Calculated properties

At the PBEsol at r2SCAN's lattice level, the (P_{Si} + V_{Si}) complex in HfSiO4 (I41/amd, #141) (charge 0, C1 symmetry, local vibrational mode: the highest of 2, mainly a stretch of O-O) (remark: its lab check passed, but had no case like this; may lie within the host's longitudinal optical band) shows a harmonic wavenumber ν̃ of 1156 1/cm. According to r2SCAN+rVV10, a short-circuited TiB2(0001)/Ga0.67Sc0.33N(0001)/TiB2(0001) capacitor with a wurtzite film and B-terminated electrodes (8 cation planes thick, ordered alloy with zigzag chains of the rarer cation, AlB2-type TiB2 strained to fit the film, single domain, at the interface that the polarization points away from) (remark: not checked against measurements; the electrode is strained by up to 5.3%; an electrode reconstructed; an interface reacted) has a d(outermost film cations–first electrode plane) of 2.50 Å, an electrode rumpling (first atomic layer) of 1.09 Å, an electrode Bader charge (half nearest the interface) of 10.54 e/nm², a mean N Bader charge (outermost N sites of the film) of -1.93 e and a signed distance from the film's outermost cation plane to its outermost nitrogen atom (outward positive) of 2.88 Å. At the r2SCAN+rVV10 level, the band of the rock of CH3 bonded to Si (the 2nd highest in wavenumber of 3 such; 2 modes per cell) at the reacting site before the step O-SiMe3* + ZnEt2 → O-ZnEt* + SiMe3Et (earlier: SiMe3(NMe2) binds at O-H and loses NMe2 as HNMe2) on surface-hydroxylated α-Al2O3(0001) with bridge-bonded OH at an areal density of 15.3 nm⁻² (in-plane cell area of 1.4 nm²) shows a relative weight of the specified vibration in the band of 57 %. According to collision theory for hard spheres 5 Å across, the gas-phase oxidative addition Ir(hfac)(CO) + SiH2Cl2 → IrH(SiHCl2)(hfac)(CO) (hfac: hexafluoroacetylacetonate) (remark: not checked against measurements; no saddle was found, and the real rate may be far lower; may be far slower at low pressure) has a common logarithm of an upper bound on the second-order rate coefficient in cm³ molecule⁻¹ s⁻¹ at 100 °C in the infinite-pressure limit of -9.6, a common logarithm of an upper bound on the second-order rate coefficient in cm³ molecule⁻¹ s⁻¹ at 200 °C in the infinite-pressure limit of -9.6, a common logarithm of an upper bound on the second-order rate coefficient in cm³ molecule⁻¹ s⁻¹ at 300 °C in the infinite-pressure limit of -9.5 and a common logarithm of an upper bound on the second-order rate coefficient in cm³ molecule⁻¹ s⁻¹ at 400 °C in the infinite-pressure limit of -9.5. According to DFT-HSE06, the (Y_{Hf} + Y_{Hf}) complex in polar orthorhombic HfO2 (Pca21, #29) (charge -1, spin 1/2, about C1 symmetry, nucleus: Hf with 7 O at 2.03 to 2.28 Å, 4.51 Å from the atom with the most spin) (remark: this charge is never the stable one; the electron may be partly the host's own; the isotropic part lacks core polarization) has an isotropic hyperfine coupling constant of ¹⁷⁷Hf of 2.55 MHz and a ¹⁷⁷Hf dipolar HFC A_dip (A∥ = A_iso + 2A_dip) of 2.18 MHz. At the DFT-PBEsol level, rock-salt SrO with 2 Mg for Sr in 16 formula units (one quasi-random cell, stress-free) (remark: not checked against measurements) shows a formation energy with respect to 0.875 rocksalt SrO + 0.125 rocksalt MgO of 162.0 meV per formula unit. According to transition-state theory on RPBE with PBEsol's prefactor, a single Mn adatom at a triangular-microfacet step edge (B step) on the (0001) face of Ru (remark: the same calculation in r2SCAN+rVV10 missed its lab check on barriers) has a rate constant k(25 °C) per path for terrace hops of 5.2e+09 s⁻¹, a rate constant k(100 °C) per path for terrace hops of 1.8e+10 s⁻¹ and a rate constant k(250 °C) per path for terrace hops of 7.4e+10 s⁻¹. At the DFT-r2SCAN level, the (O_{As} + Sn_{Ga}) complex in zinc-blende GaAs (lowest-energy configuration for each charge state) (remark: the pair may not be bound) shows a trace of the relaxation volume tensor for q = +2, E_F at the VBM of 0.8 Å³, an Ω_rel for q = +2 with E_F at the conduction-band minimum of 36.3 Å³, a (dE_f/dε_∥)_min over orientations, (001) biaxial strain, tension positive, q = +2, E_F = E_VBM of -7 meV/%, an upper bound over defect orientations of the formation energy change per unit tensile biaxial strain in the (001) plane, charge +2, Fermi level at VBM of 2 meV/%, a rate of change of the formation energy with uniaxial-stress tensile strain along [110], q = +2, Fermi energy at the valence band edge, lowest value over orientations of -37 meV/% and a maximum strain derivative of the defect formation energy over orientations, uniaxial tension along [110], charge state +2, Fermi level at the VBM of 35 meV/%. At the DFT-HSE06 level, the (N_{O} + N_{O}) complex in monoclinic ZrO2 (P21/c, #14) (charge -1, spin 1/2, on the O site with 4 Zr at a mean 2.21 Å and the O site with 4 Zr at a mean 2.21 Å, about Ci symmetry, nucleus: Zr with 5 O at 2.07 to 2.30 Å and 2 N at 2.12 to 2.26 Å, 2.12 Å from the atom with the most spin, mean of 2 alike) (remark: this charge is never the stable one) shows a site spin magnetisation (Voronoi-cell integration) of 0.000 electrons, a s-orbital spin population in the atom's PAW sphere of -0.002 electrons, a p-orbital spin population in the atom's PAW sphere of 0.001 electrons, an integrated d spin density inside the atomic PAW sphere of -0.002 electrons and a f-electron spin density integrated over the atomic PAW sphere of 0.001 electrons. At the DFT-HSE06 level, the (S_{N} + V_{B}) complex in c-BN (charge -1, spin 1/2, about C3v symmetry, nucleus: B with 4 N at 1.51 to 1.60 Å, 3.52 Å from the atom with the most spin, mean of 3 alike) shows a ¹¹B nuclear quadrupole coupling eQV_zz/h of -0.80 MHz, an electric field gradient asymmetry parameter of 0.34, a site spin magnetisation (Voronoi-cell integration) of 0.007 electrons and a p-orbital spin population in the atom's PAW sphere of 0.002 electrons. At the r2SCAN on HSE06 geometries level, the (Ge_{C} + Mg_{C}) complex in C (Fd-3m, #227) (charge -1, spin 1/2, about Cs symmetry, nucleus: C with 4 C at 1.49 to 1.58 Å, 2.24 Å from the atom with the most spin, mean of 2 alike) shows a site spin magnetisation (Voronoi-cell integration) of 0.019 electrons. At the G0W0@ωB97X-D3(BJ)//ωB97X-D3(BJ) level, gaseous Al(NEtMe)3 (name: tris(ethylmethylamido)aluminium) (remark: not checked against measurements) shows a binding energy of the occupied level numbered 8 from the HOMO, degenerate sets counted once of 13.7 eV, a binding energy of the occupied level numbered 9 from the HOMO, degenerate sets counted once of 13.9 eV, a binding energy of the occupied level numbered 10 from the HOMO, degenerate sets counted once of 14.3 eV, a binding energy of the occupied level numbered 11 from the HOMO, degenerate sets counted once of 14.6 eV, a binding energy of the occupied level numbered 12 from the HOMO, degenerate sets counted once of 15.4 eV and a binding energy of the occupied level numbered 13 from the HOMO, degenerate sets counted once of 16.0 eV. According to r2SCAN+rVV10, a surface O atom (bonded to Si, and to B of the adsorbate; 1.2 Å below the adsorbate-free surface's top heavy atom) beside reacted BCl3 (split into BCl2 (on O) and CH3Cl (with CH3 from the slab, with no bond to the surface)) on α-cristobalite SiO2(101) slab carrying 4.9 OCH3 per nm² of surface (coverage = 0.61/nm2) (remark: other products may be lower) has a length of the O–Si bond of 1.63 Å and an O–B bond length to the adsorbate of 1.33 Å. According to r2SCAN+rVV10, wurtzite GaN co-doped with Zn (16.7% of cation sites) and Zr (16.7% of cation sites) (ε = 0% (biaxial), (0001) film, Ga32Zn8Zr8N48 SQS supercell, collective wurtzite-to-wurtzite inversion via the layered-hexagonal geometry) (remark: not checked against measurements) has a barrier height for polarization switching of 363.0 meV per formula unit, an energy of the switched state relative to the initial state, with the dopant sites unchanged of -4.1 meV per formula unit and a P_s = ΔP/2 along the c axis of 121.2 μC/cm2. According to rev-vdW-DF2, SiIOCH3* scission to SiOCH3* + I* on Si-terminated ZrSi2 (021) (axis convention c < a < b) has a TS Si···I distance (bond cleavage) of 3.04 Å, a TS imaginary mode frequency with a frozen slab (absolute value) of 46 1/cm, a net atomic Bader charges summed over the adsorbate in the transition state of -0.46 e and a ZPE correction to the forward barrier of -0.01 eV. At the DFT-r2SCAN level, the point defect Ir_{Al} in wurtzite AlN (M_tot = 2 μ_B at q = 0, M_tot = 3 μ_B at q = -1) (remark: this method missed its lab check) shows a (-/0) acceptor level above the valence band of 2.67 eV and a (-/0) acceptor level below the conduction band of 2.23 eV.